Simulation summary

compound & space group & system & method & remark & energy of formation [eV/atom] \\
\hline
BiIn$_2$SbTe$_6$ & No. 8 & isolated sheet, 1 layer & r2SCAN+rVV10 & doubtful: it includes the strain energy of another functional's geometry & -0.2 \\